Simulation summary

MnNi2Au (I4/mmm) by r²SCAN → formation enthalpy -0.11 eV/atom
BaIrSbO6 (P312) by r²SCAN → formation enthalpy -1.71 eV/atom